Calculated properties

Compound, Case, Theory, Remark, Result
amorphous Te0.73Sb0.17Ge0.1, -, r2SCAN+rVV10, a learned potential made the glass, gravimetric density 5.731 g/cc; Young's modulus E 22.366 GPa; mean number of nearest neighbours 2.565; mean nearest-neighbour bond distance 2.812 Å; formation energy per atom (E_form) 0.045 eV per atom
amorphous aluminum-oxygen (40 at.% Al and 60 at.% O), "Sc_Al, site-averaged", HSE06, this method failed its lab check; a learned potential made the glass; the carrier often lies away from the defect, trap level Et − Ev (+/0) 0.55 eV; donor ionization energy (+/0) 4.91 eV
amorphous Zn0.44Si0.3W0.2In0.06O1.73, -, r2SCAN+rVV10, a learned potential made the glass; this method failed its lab check; its conductivities tend to be low, kAF (T = 600 K) 0.659 W/(m K)
"amorphous SiNH (atomic ratio Si:N:H = 44.3:49.5:6.2, 2.8 g/cc)", -, r2SCAN+rVV10, a learned potential made the glass; this method failed its lab check; its conductivities tend to be low, kAF (T = 300 K) 1.25 W/(m K); thermal diffusivity α at room temperature 0.621 mm²/s
amorphous indium zinc oxide (Zn/(In+Zn) = 0.13), -, r2SCAN+rVV10, a learned potential made the glass, average In Born effective charge Z* 3.24 e; average O Born effective charge Z* -2.17 e; average Zn Born effective charge Z* 2.16 e
"amorphous tin indium zinc oxide (In/(Sn+In+Zn) = 0.19, Zn/(Sn+In+Zn) = 0.09)", -, r²SCAN, a learned potential made the glass, zero-frequency dielectric constant 14.497
amorphous Al0.43Na0.29Si0.28O1.35, -, r2SCAN+rVV10, a learned potential made the glass, harmonic vibrational heat capacity per unit mass at 100 K 0.322 kJ/(kg K); harmonic vibrational heat capacity per unit mass at 150 K 0.487 kJ/(kg K); harmonic vibrational heat capacity per unit mass at 200 K 0.620 kJ/(kg K); harmonic vibrational heat capacity per unit mass at 250 K 0.727 kJ/(kg K); harmonic vibrational heat capacity per unit mass at room temperature 0.814 kJ/(kg K); harmonic vibrational heat capacity per unit mass at 400 K 0.940 kJ/(kg K)
amorphous Al0.82Zr0.13Ta0.05Ox, -, r2SCAN+rVV10, a learned potential made the glass, Cahill-Pohl minimum thermal conductivity at room temperature 1.3 W/(m K); Cahill-Pohl lower limit to the thermal conductivity at high T 1.7 W/(m K); longitudinal acoustic velocity 7.34 km s⁻¹; transverse sound velocity 3.95 km s⁻¹
amorphous Se0.37Sb0.25Te0.25Ge0.13, -, r2SCAN+rVV10, a learned potential made the glass, harmonic vibrational heat capacity per unit mass at 100 K 0.190 kJ/(kg K); harmonic vibrational heat capacity per unit mass at 150 K 0.217 kJ/(kg K); harmonic vibrational heat capacity per unit mass at 200 K 0.229 kJ/(kg K); harmonic vibrational heat capacity per unit mass at 250 K 0.235 kJ/(kg K); harmonic vibrational heat capacity per unit mass at room temperature 0.238 kJ/(kg K); harmonic vibrational heat capacity per unit mass at 400 K 0.242 kJ/(kg K)
amorphous niobium-oxygen (28.6 at.% Nb and 71.4 at.% O), S_O, HSE06, this method missed its lab check; a learned potential made the glass, σ[ε_vert(+1→+2) − E_VBM] over sites 1.10 eV; σ[ε_vert(+1→0) − E_VBM] over sites 0.29 eV; σ[ε_vert(0→+1) − E_VBM] over sites 0.21 eV; σ[ε_vert(-1→0) − E_VBM] over sites 0.21 eV
amorphous aluminum-nitrogen (50 at.% Al and 50 at.% N), "F_i, arithmetic mean over sites, Fermi level at EV, with respect to molecular F2", r²SCAN, the same calculation in HSE06 failed its lab check in oxides; a learned potential made the glass, formation energy of the 0 charge state -2.99 eV; formation energy of the -1 charge state -2.69 eV
amorphous Ge0.44Se0.36S0.2, -, r2SCAN with HSE06's shift, a learned potential made the glass, n (λ = 1550 nm) 2.871
amorphous Se0.57Si0.43, -, r2SCAN+rVV10, a learned potential made the glass; this method failed its lab check; its conductivities tend to be low, kAF (T = 300 K) 0.179 W/(m K); thermal diffusivity α at room temperature 0.145 mm²/s
amorphous Hf0.56Al0.44O1.78, -, r2SCAN+rVV10, a learned potential made the glass, average Al Born effective charge Z* 2.98 e; average Hf Born effective charge Z* 4.82 e; average O Born effective charge Z* -2.26 e
amorphous La0.4Zr0.31Ti0.29O1.8, -, r2SCAN+rVV10, a learned potential made the glass, gravimetric density 5.502 g/cc; Young's modulus E 100.512 GPa; mean number of nearest neighbours around a cation 6.569; mean nearest-neighbour bond distance 2.256 Å; formation energy per atom (E_form) -3.637 eV per atom
amorphous iron-tin (50 at.% Fe and 50 at.% Sn), -, r²SCAN, a learned potential made the glass; the alloy has partly unmixed, specific mass 7.47 g/cc
amorphous Fe64Si19Zr17, -, r²SCAN, a learned potential made the glass, harmonic vibrational heat capacity per unit mass at 500 K 0.426 kJ/(kg K); harmonic vibrational heat capacity per unit mass at 600 K 0.430 kJ/(kg K)
amorphous Ta0.52Ti0.21Nb0.07Te0.2O2.29, -, r2SCAN+rVV10, a learned potential made the glass, Cahill-Pohl minimum thermal conductivity at room temperature 0.79 W/(m K); Cahill-Pohl lower limit to the thermal conductivity at high T 0.85 W/(m K); longitudinal acoustic velocity 4.12 km s⁻¹; transverse sound velocity 2.30 km s⁻¹
amorphous Si0.5Ca0.4P0.1O1.65, -, r2SCAN+rVV10, a learned potential made the glass, electronic contribution to the dielectric constant 2.58; zero-frequency dielectric constant 7.32
amorphous Si50Bi39Hf11 oxide, -, r2SCAN+rVV10, a learned potential made the glass, harmonic vibrational heat capacity per unit mass at 500 K 0.412 kJ/(kg K); harmonic vibrational heat capacity per unit mass at 600 K 0.431 kJ/(kg K)
amorphous Ge26As19Sn5Te50, -, r2SCAN+rVV10, a learned potential made the glass, specific mass 5.35 g/cc
amorphous aluminum silicon yttrium oxynitride (Al0.52Si0.3Y0.18O1.348N0.201), -, r2SCAN+rVV10, a learned potential made the glass, Cahill-Pohl minimum thermal conductivity at room temperature 1.2 W/(m K); Cahill-Pohl lower limit to the thermal conductivity at high T 1.5 W/(m K); longitudinal acoustic velocity 6.55 km s⁻¹; transverse sound velocity 3.64 km s⁻¹
amorphous S0.5Sb0.33Se0.1Ge0.07, -, r2SCAN+rVV10, a learned potential made the glass, harmonic vibrational heat capacity per unit mass at 100 K 0.226 kJ/(kg K); harmonic vibrational heat capacity per unit mass at 150 K 0.279 kJ/(kg K); harmonic vibrational heat capacity per unit mass at 200 K 0.308 kJ/(kg K); harmonic vibrational heat capacity per unit mass at 250 K 0.324 kJ/(kg K); harmonic vibrational heat capacity per unit mass at room temperature 0.334 kJ/(kg K); harmonic vibrational heat capacity per unit mass at 400 K 0.345 kJ/(kg K)
amorphous Si77Zr23 oxide, -, r²SCAN, a learned potential made the glass, zero-frequency dielectric constant 5.910